hexagonal La2O3, N-N pair (N_O–N_O), charge +1, spin 1/2, on the O site with 6 La at a mean 2.73 Å and the O site with 4 La at a mean 2.39 Å, about Cs symmetry, nucleus: La with 6 O at 2.33 to 2.86 Å and 2 N at 2.50 to 2.94 Å, 2.94 Å from the atom with the most spin
functional: HSE
remark: this charge is never the stable one; the isotropic part lacks core polarization
isotropic HFCC for lanthanum-139: 21.5 MHz
anisotropic HF constant b of ¹³⁹La (defined by A∥ = a + 2b): 14.7 MHz